First-principles data

Formula & Space group & System & Theory & Defect formation energy [eV] \\
\hline
Ni3PdCo3 & R3, #146 & neutral palladium-on-cobalt antisite defect, 28-atom supercell, referenced to the pure elements & DFT (PBEsol) & 0.17 \\